1. a-InGaZnO4 at a low density of 5.24 g/cm³, O atom (neighbours Ga at 1.89 Å (which has 4 O), In at 2.12 Å (3 O), In at 2.15 Å (5 O); 3.39 Å from the defect) at an O vacancy (charge 0; the missing O was bonded to 2 In and 2 Zn; nearest metals In at 1.5 Å, Zn at 2.3 Å, In at 2.3 Å, Zn at 3.3 Å and Ga at 3.4 Å), broadening = 1 eV, energy calibrated to expt. ZnO peak: r²SCAN with half a core hole (remark: not checked against measurements; a learned potential made the glass) O K-edge absorption intensity at the top of peak 1 of 3 (as a cross section) 0.77 Mb, O K-edge absorption cross section at the 2nd of 3 peaks 1.28 Mb, σ_peak (O K-edge XAS, peak 3 of 3) 0.58 Mb